DFT results

## ruthenium (Ru) (P63/mmc, #194), substrate-free layer, 0.47 nm thick, parallel to the (10-10) plane, 4 atomic layers, both faces Ru-terminated and cut 0.78 Å above the next layer, 300 K, current along [1-210]
PBEsol on rescaled r²SCAN geometries results
remark: not checked against measurements
ballistic conductance per width: 9.16 G₀/nm
ballistic conductance per cross-sectional area: 1.52 ×10¹⁵ S/m²
ratio to the bulk's ballistic conductance per area: 1.03
ratio to the bulk's conductivity (at the same constant relaxation time): 0.666

## InGaZnO4 (amorphous, low density, 5.53 g/cm³), In atom (neighbours O at 2.05, 2.08, 2.13, 2.20 and 2.26 Å; nearest metal Zn at 3.10 Å; 2.15 Å from the defect) at an O vacancy (charge +2; the missing O was bonded to 2 In, 1 Ga and 1 Zn; nearest metals Ga at 2.0 Å, Zn at 2.0 Å, In at 2.2 Å, In at 2.7 Å and In at 2.8 Å)
LAK ΔSCF on r²SCAN geometries results
remark: not checked against measurements; a learned potential made the glass; without the cell's charged background, about 0.2 eV higher per unit of positive charge
core-level In 3d binding-energy shift (relative to its element's mean in the defect-free film): 0.59 eV

## gas-phase ion-pair formation e⁻ + Pt(MeCp)Me2 → Pt(MeCp)Me⁺ + CH3⁻ + e⁻
ωB97M-V//ωB97X-D3(BJ) results
remark: not checked against measurements
thermochemical threshold energy at 0 K: 9.36 eV

## diamond cubic Si (Fd-3m), vacancy of Si, in its lowest form at each charge
HSE06 results
remark: the spin is unsure
relaxation volume (charge 0): -23.4 Å³
slope of the formation energy with tensile biaxial strain in the (001) plane (charge 0, minimum over orientations): 57 meV/%
slope of the formation energy with tensile biaxial strain in the (001) plane (charge 0, maximum over orientations): 425 meV/%
slope of the formation energy with tensile strain under uniaxial stress along [110] (charge 0, minimum over orientations): 27 meV/%
slope of the formation energy with tensile strain under uniaxial stress along [110] (charge 0, maximum over orientations): 199 meV/%

## O-covered Mo(110) (0.50 ML, threefold sites, 2×1), N atom (bonded to 2 C and Zr, and to Mo of the surface; one of 3 alike) of intact adsorbed ZrCp(NMe2)3, coverage 0.89 per nm²
RPBE ΔSCF on r²SCAN+rVV10 geometries results
remark: its lab check passed, but had no case like this; at best metastable, as a reacted form is lower
core-level N 1s binding energy (from the Fermi level, calibrated to one measured line): 397.94 eV

## carbon (C) (Fd-3m, #227), substitutional Hf on the C site at the (111) intrinsic stacking fault, charge 0
r²SCAN (VASP) results
Bader charge of Hf (on the site nearest the fault plane): 1.8 e
shortest Hf-C distance (on the site nearest the fault plane): 1.927 Å
displacement of Hf off its site (on the site nearest the fault plane): 0.01 Å
Bader charge of Hf (far from the fault): 1.8 e
shortest Hf-C distance (far from the fault): 1.912 Å
displacement of Hf off its site (far from the fault): 0.04 Å

## OH-terminated amorphous HfO2 (6.7 OH nm⁻²), reaction C11H19O2* + H* → Hthd at a full inhibitor layer of 2,2,6,6-tetramethyl-3,5-heptanedione (enol) (bound by Hthd + OH* → C11H19O2* + H2O; 1.7 per nm²), 1.19 nm² cell
transition-state theory on rev-vdW-DF2//r²SCAN+rVV10 results
remark: r2SCAN+rVV10 missed its lab check on layers' densities and losses; one patch of a glass that a learned potential made
Arrhenius activation energy of the forward reaction (250 °C): 1.16 eV
log10 of the rate constant of the forward reaction in s⁻¹ (250 °C): 1.8
log10 of the reverse rate constant in s⁻¹ (250 °C): 10.8
Arrhenius activation energy of desorption of the gaseous product (250 °C): 0.71 eV
log10 of the rate constant of desorption of the gaseous product in s⁻¹ (250 °C): 11.7

## a-InGaO (In:Ga = 1:2), 108 O atoms, defect-free, quenched sample 2
r2SCAN results
remark: not checked against measurements; a learned potential made the glass
mean initial-state O 1s binding-energy shift (of the 26 bonded to 3 Ga, relative to the mean of all): 0.14 eV
mean initial-state O 1s binding-energy shift (of the 22 bonded to 2 In and 1 Ga, relative to the mean of all): -0.20 eV
mean initial-state O 1s binding-energy shift (of the 16 bonded to 2 In and 2 Ga, relative to the mean of all): 0.11 eV
mean initial-state O 1s binding-energy shift (of the 5 bonded to 3 In and 1 Ga, relative to the mean of all): 0.01 eV
mean initial-state O 1s binding-energy shift (of the 34 bonded to 1 In and 2 Ga, relative to the mean of all): -0.01 eV